According to HSE06@PBE, SrF2 (Pmc21) has a theoretical band gap of 8.15 eV.